DFT results

formula; space group; functional; net magnetic moment μ [μ_B/atom]
Hf2Sb2N; #164; revTPSS; 0.00
Pt3Fe26; #166; r2SCAN meta-GGA; 2.51
orthorhombic MgLiN; -; optB86b-vdW; 0.00
WC-type ZrS; -; r2SCAN+rVV10; 0.00
Pa3ZrN4; Cmmm; r2SCAN meta-GGA; 0.00
Ga2Ni3GeSi3; #64; r2SCAN meta-GGA; 0.00
SnI4; #205; HSE06+D3; 0.00
ScNiBa3SiO4; #129; r2SCAN+rVV10; 0.00